DFT results

Q: What does DFT (r2SCAN) give for CuCdHgGaSe4 in C2?
A: The energy relative to the composition-weighted average of CuHg2GaSe4 and CuCd2GaSe4 in their I-42m forms is 0.788 meV per atom.

Q: What does vdW-DF-C09 give for ordered CuCd1.5Hg0.5GaSe4 in C2 (remark: doubtful: it includes the strain energy of another functional's geometry)?
A: The energy relative to the composition-weighted average of CuHg2GaSe4 and CuCd2GaSe4 in their I-42m forms is 0.224 meV per atom.